First-principles data

crystal & symmetry & system & theory & remark & result \\
\hline
amorphous oxide with a metal composition of In:Ga:Zn = 2:1:1 & - & O atom (bonded to 2 In and 1 Ga; 2.51 Å from the defect) at an O vacancy holding two H (charge 0; as two H on metals; the missing O was bonded to 1 In, 2 Ga and 1 Zn; nearest metals Ga at 1.7 Å, Zn at 1.8 Å, In at 2.2 Å, Ga at 3.1 Å and In at 3.7 Å) & r2SCAN meta-GGA & such values missed their lab check; a learned potential made the glass; the sign means little, as η is near 1 & quadrupole coupling C_Q of ¹⁷O -4.45 MHz; field-gradient asymmetry η 0.98 \\
the gas-phase dissociative electron attachment e⁻ + B(CF3)2 → B(CF3) + CF3⁻ & - & - & CCSD(T)//ωB97X-D3(BJ) & not checked against measurements & thermochemical threshold energy at 0 K 1.35 eV \\
(0001) face of beta-Si3N4 carrying 6.0 NH2 sites and 6.0 NH sites per nm² & - & band of the C-C stretch of CH3 bonded to C (mixed with the rock of CH3 bonded to C; skeletal bend at C bonded to three C and N; the highest in wavenumber of 3 such; 4 modes per cell) at the reacting site after the step N-H* + Mo(NtBu)2(NMe2)2 → N-Mo(NtBu)2(NMe2)* + HNMe2, 1.5 nm² surface cell & DFT (PBEsol) & such values missed their lab check in r2SCAN+rVV10; the product may have lower forms & harmonic wavenumber (intensity-weighted mean) 1194 cm-1 \\
3C-silicon carbide & - & interstitial nitrogen, zero net charge, N↑ − N↓ = 1 & HSE06 (partly with r²SCAN force constants) + T-matrix & not checked against measurements; leaves out scattering by the defect's spin or reorientation; from a small supercell, whose images affect the defect strongly & lowest resonant phonon-scattering frequency (sharp or broad, from the scattering phase shifts) 4.7 THz \\
an α-In2Se3-type monolayer of AlInS3 (S-Al-S-In-S from the bottom) & - & the polar form is the one with its fourfold metal below, in the reversed form with its fourfold metal above, on the polar form's lattice & r²SCAN+rVV10 & not checked against measurements & valence band maximum relative to the vacuum above (at K) -5.806 eV; conduction band minimum relative to the vacuum above (at Γ) -3.711 eV \\
amorphous oxide with a metal composition of In:Ga:Zn = 3:2:1 & - & O atom (bonded to 1 In, 1 Ga and 1 Zn; 3.41 Å from the defect) at interstitial H (charge -1; as a hydroxyl; nearest metals Ga at 2.3 Å, Zn at 2.6 Å, In at 2.7 Å, Ga at 2.7 Å and Ga at 3.0 Å) & HSE06 on r²SCAN geometries & such values missed their lab check; a learned potential made the glass; it may ionize in a larger cell; metals trap two of the electrons, and in HSE06 such forms are almost never as stable as charge +1 & quadrupole coupling C_Q of ¹⁷O 4.29 MHz \\
indium phosphide & F-43m & ordered substitutional alloy with Be occupying 1/8 of the In sites, neutral In7BeP8 supercell, space group F-43m, uniaxial tension along [111], all other stress components relaxed & RPBE & not checked against measurements; earlier instabilities weren't tested & ideal tensile strength (first peak of the true stress) 8.09 GPa; engineering tensile strain at the peak stress 17.5 %; change in the ideal tensile strength from the pure host's -13.0 % \\
reaction Mo((CH3)3CN)2(N(CH3)2)2* → Mo((CH3)3CN)2(N(CH3)2)* + N(CH3)2* on Mo/Si-terminated tetragonal MoSi2(110) & - & - & harmonic transition-state theory on optB88-vdW//rev-vdW-DF2 & the same calculation in rev-vdW-DF2 missed its lab check on barriers; only an estimate, as no saddle converged & log10 of the forward rate constant in s⁻¹ (200 °C) 7.9; log10 of the forward rate constant in s⁻¹ (300 °C) 9.0; log10 of the forward rate constant in s⁻¹ (400 °C) 9.7; log10 of the backward rate constant in s⁻¹ (300 °C, per site at unit coverages) -1.9; log10 of the reaction probability per collision from the gas (300 °C) 0.0 \\
interstitial O near the interface of amorphous HfO2 on monolayer MoS2 & - & 0.1 Å into the monolayer MoS2 from interface 1, bonded to 1 S at charge 0, bonded to 1 H + 1 Hf at charge -2 & HSE06+D3(BJ) & one site in one model; shallow levels aren't counted; the defect moves or rebonds away from this site & stable charge with the Fermi level at the VBM of monolayer MoS2 0.00 e; stable charge with the Fermi level at the CBM of monolayer MoS2 -2 e \\
amorphous InZnO_x (In/Zn = 5/1) & - & In atom (bonded to 5 O and 1 H; to 6 O without the defect; 1.97 Å from the defect) at an O vacancy holding one H (charge +1; as H on metal; the missing O was bonded to 1 In and 2 Zn; nearest metals Zn at 1.8 Å, Zn at 1.9 Å, In at 2.0 Å, In at 3.2 Å and In at 3.7 Å) & r2SCAN meta-GGA & not checked against measurements; a learned potential made the glass; without the cell's charged background, about 0.2 eV higher per unit of positive charge; with the core hole its sign may differ & initial-state In 1s binding-energy shift (relative to its element's mean in the defect-free film) 0.34 eV; initial-state In 1s binding-energy shift (relative to the same atom without the defect) 0.60 eV \\
H interstitial near the amorphous HfO2/amorphous SiO2 interface & - & within amorphous HfO2, 0.8 Å off interface 1, attached to 1 O in charge state q = +1, to 2 Hf in charge state q = -1 & HSE06 hybrid DFT & one site in one model; the H stays a proton, with its electrons on the stack's own atoms; this method missed its lab check & isotropic Hf-177 hyperfine coupling of the atom with the most spin (charge state 0) 69.1 MHz \\
Nb_3 on clean NiSi(010) (space group Pnma, b shortest) & - & best structure found, including reacted configurations & r²SCAN+rVV10 & may include a change of the surface itself; it reacts with the surface, and a lower structure may well be missing; the thin slab distorts; the surface is metastable, as it has a lower form & shortest Nb-Nb distance within the cluster 2.90 Å; shortest distance to a surface Si atom 2.45 Å; net Bader charge on the cluster 2.72 e; net Hirshfeld spin moment on the cluster 0.0 μB; adhesion energy against the free cluster frozen in this shape (positive if bound) 18.16 eV \\
hydroxylated m-HfO2(-111) with 2.3 terminal and 2.3 bridging OH groups per nm² & - & band of the scissor of CH2 bonded to C and Ga (2 modes per cell) at the reacting site after the step O-H* + GaEt3 → O-GaEt2* + C2H6, 1.3 nm² surface cell & DFT (PBEsol) & not checked against measurements; the product may have lower forms; rough, from few k-points & infrared intensity (per cell, summed over both in-plane directions) 1.0 km/mol \\
hydroxylated h-La2O3(0001) with 10.0 OH nm⁻² & - & surface O atom (bonded to H and 2 La, and to Zr of the adsorbate; 0.1 Å above the adsorbate-free surface's top heavy atom) beside the adsorbed product of the step O-H* + Zr(NMe2)4 → O-Zr(NMe2)3* + HNMe2, surface concentration Γ = 0.83 nm⁻² & PBEsol ΔSCF on r²SCAN+rVV10 geometries & its lab check passed, but had no case like this; one of several forms of this termination; the surface is metastable, as it has a lower form; the product may have lower forms; a little less sure, as it converged slowly & core-level O 1s binding energy (from the vacuum level of the adsorbate-free surface, calibrated to one measured line) 534.74 eV \\
the reaction CH2NH2* → CH2NH* + H* on Al/Cu-terminated θ-CuAl2(101) & - & - & RPBE//rev-vdW-DF2 & not checked against measurements & reaction energy (each species adsorbed separately) 0.03 eV \\
amorphous In2O3 & - & O atom (bonded to 3 In at 2.11 to 2.19 Å) (the lower in coupling of 2 such), defect-free, quenched sample 7 & r2SCAN meta-GGA & such values missed their lab check; a learned potential made the glass; the sign means little, as η is near 1 & quadrupole coupling C_Q of ¹⁷O 1.96 MHz; field-gradient asymmetry η 0.93 \\
shorted capacitor of wurtzite Al0.67Sc0.33N (0001) on Mo(110) and under Ti-ended TiN(111) & - & 8 cation planes thick, ordered alloy with zigzag chains of the rarer cation, bcc Mo and rock-salt TiN strained to fit the film, abrupt single-domain model, polarized away from the top interface, at the interface that the polarization points toward & r²SCAN+rVV10 & not checked against measurements; the top electrode is strained by up to 5.6% & distance from the film's outermost cations to the electrode's first plane 2.59 Å; buckling of the electrode's first plane 0.44 Å; Bader charge of the nearer half of the electrode -3.27 e/nm²; mean Bader charge of the film's outermost N -2.21 e; greatest height of the film's N beyond its outermost cations -0.32 Å \\
zinc oxide & - & sulfur dopant on an oxygen site, net spin moment: 0 μB for charge +2, 1 μB for charge +1 & HISS & one charge is never the lowest (negative U); from an extrapolated curve; such values missed their lab check & relaxation energy (charge +2, from the geometry of charge +1) 2.29 eV; relaxation energy (charge +1, from the geometry of charge +2) 3.24 eV \\
amorphous Ga-Zn oxide (Ga:Zn = 1:5) & - & O atom (neighbours Zn at 1.91 Å (which has 4 O), Zn at 1.92 Å (4 O), Zn at 1.99 Å (5 O), Zn at 2.05 Å (4 O)), defect-free, quenched sample 6, 1 eV broadening, energy scale calibrated to ZnO's measured peak & LAK with a full core hole on r²SCAN geometries & not checked against measurements; a learned potential made the glass & peak cross-section of the O K-edge absorption (1st of 5 peaks) 0.90 Mb; peak cross-section of the O K-edge absorption (2nd of 5 peaks) 0.65 Mb; peak cross-section of the O K-edge absorption (3rd of 5 peaks) 0.63 Mb; peak cross-section of the O K-edge absorption (4th of 5 peaks) 0.45 Mb; peak cross-section of the O K-edge absorption (5th of 5 peaks) 0.49 Mb \\
clean TiN(100) slab & - & Ta atom (bonded to 5 F, and to N of the surface) of intact adsorbed TaF5, surface concentration Γ = 0.86 nm⁻² & r²SCAN ΔSCF on r²SCAN+rVV10 geometries & not checked against measurements; less sure for a transition metal in a compound & core-level Ta 4f7/2 binding-energy shift (relative to Ta bonded to 5 F in gaseous TaF5, after adding the adsorbate-free surface's work function) -7.52 eV; initial-state part of the Ta 4f7/2 shift (relative to Ta bonded to 5 F in gaseous TaF5, after adding the adsorbate-free surface's work function) -2.59 eV; final-state (screening) part of the Ta 4f7/2 shift (relative to Ta bonded to 5 F in gaseous TaF5, after adding the adsorbate-free surface's work function) -4.93 eV \\
rhombohedral lanthanum aluminate & - & silicon dopant on an aluminum site paired with a lanthanum vacancy, charge state -2, C1 symmetry & PBEsol at r²SCAN's lattice & - & mean distance from Si to 3 O neighbours (for the defect's Si) 1.794 Å \\
interstitial Ru in amorphous TiSi2O6 & - & ground-state site in each structural model, averaged over models & DD-PBE0 on r²SCAN geometries & not checked against measurements; a learned potential made the glass & transition level above valence band (+3/+2) 2.70 eV; transition level above valence band (0/-1) 5.82 eV \\
amorphous oxide with a metal composition of In:Ga:Zn = 1:2:1 & - & O atom (bonded to 1 In and 2 Ga; 3.02 Å from the defect) at an O vacancy holding one H (charge -1; as H on metal; the missing O was bonded to 2 Ga and 1 Zn; nearest metals Ga at 1.4 Å, Ga at 2.1 Å, Zn at 2.6 Å, Ga at 2.9 Å and Ga at 3.1 Å) & r2SCAN meta-GGA & not checked against measurements; a learned potential made the glass; it may ionize in a larger cell; metals trap two of the electrons, and in HSE06 such forms are almost never as stable as charge +1; without the cell's charged background, about 0.2 eV higher per unit of positive charge; with the core hole its sign may differ & initial-state O 1s binding-energy shift (relative to its element's mean in the defect-free film) -0.33 eV; initial-state O 1s binding-energy shift (relative to the same atom without the defect) -0.11 eV \\
heavily manganese-doped 3C-SiC (F-43m, doping concentration 1.5×10²¹ cm⁻³, 3.12% C-site substitution) & - & q = 0 dopants in a periodic supercell, undoped-host r2SCAN lattice parameters, site symmetry C_s, scalar-relativistic & LAK on r²SCAN geometries & not checked against measurements; another form is close in energy, and other methods may prefer it; the valence band edge is ill-defined & calculated mean energy of the second-lowest majority-spin impurity band in the gap (above the valence band edge) 0.53 eV; calculated bottom of the second-lowest majority-spin impurity band in the gap (above the valence band edge) 0.36 eV; calculated top of the second-lowest majority-spin impurity band in the gap (above the valence band edge) 0.68 eV; filling of the second-lowest majority-spin impurity band in the gap 100 %; share on Mn of the second-lowest majority-spin impurity band in the gap 70 %; share on Mn's neighbors of the second-lowest majority-spin impurity band in the gap 5 % \\